DFT results

Task: estimate the rev-vdW-DF2 result for the reaction MoCp(CO)2* → MoCp(CO)* + CO* on Mo(321) (remark: this method puts whole depositions too far uphill).
Answer: reaction energy E_rxn, non-interacting separate adsorbates -0.33 eV